First-principles data

GGA-PBE gives the (100) surface of tetragonal LaVO4 (I41/amd) (11.3 Å film) a calculated direct band gap of 3.075 eV. GGA-PBEsol predicts that AlGaS3 (Cm) has a calculated direct band gap of 1.326 eV. HSE06@PBE predicts that the (111) surface of diamond cubic Si (Fd-3m) (9.4 Å film, hydrogen-capped) has a calculated direct band gap of 2.550 eV. As measured, bulk Si (Fd-3m) has a smallest direct gap of 3.4 eV (300 K). HSE06@PBE gives the (0 1 0) face of Al4P3As (Cm) (3.9 Å film) a calculated direct band gap of 3.085 eV. PBE+D3(BJ) gives SnPtS4 (C2/m) a calculated direct band gap of 1.131 eV. HSE06@PBE predicts that the (0 0 1) face of SnS2 (Fd-3m) (7.9 Å film) has a calculated direct band gap of 1.825 eV. Measurements on bulk SnS2 (CdI2 type (C6), P-3m1) find a smallest direct gap of 2.88 eV (direct transition, optical absorption). DFT-LDA gives a 2D sheet of H4CdZnO4 (P2/m) (2 layers) a calculated direct band gap of 2.081 eV. PBE+D3 gives Sb2Se3 (Pnma) a calculated direct band gap of 0.809 eV. Experiment gives it a smallest direct gap of 1.17 eV (orthorhombic, 298 K). vdW-DF-cx predicts that the (0 0 1) face of A-La2O3 (18.1 Å film) has a calculated direct band gap of 3.993 eV. In experiments on La2O3 (C-form, Ia-3), the optical gap is 5.6 eV (film, onset of strong absorption, UV absorption edge). GGA-PBEsol gives the (11-20) face of AlIn3N4 (P3m1) (3.4 Å film) a calculated direct band gap of 1.450 eV. HSE06@PBE predicts that a 2D sheet of B2CSe (R3m) (3 layers) has a calculated direct band gap of 3.506 eV. BLYP gives RbCsFCl (P4mm) a calculated direct band gap of 4.863 eV. LDA (VWN) gives a 2D sheet of WS2 (P6_3/mmc) (2 layers) a calculated direct band gap of 1.863 eV. When bulk WS2 (P63/mmc) is measured, the smallest direct gap is 2.0 eV (300 K, A exciton transition energy, exciton binding not added). GGA-PBEsol gives the (1 1 1) face of LaB6 (Pm-3m) (4.8 Å film) a calculated direct band gap of 0.300 eV. HSE06@PBE gives the (1 0 0) face of Al2GaNP2 (I-4m2) (5.5 Å film) a calculated direct band gap of 1.296 eV. HSE06@PBE predicts that the (010) surface of SnSiO4 (Cmmm) (12.8 Å film) has a calculated direct band gap of 3.545 eV.